Q: What does r2SCAN give for B on O's site in cubic La2O3 [Ia-3]?
A: The minimum B–La interatomic distance in charge state -2 is 2.43 Å, the boron displacement from the lattice site in the -2 charge state is 0.44 Å, the minimum B–La interatomic distance in charge state -3 is 2.45 Å and the boron displacement from the lattice site in the -3 charge state is 0.39 Å.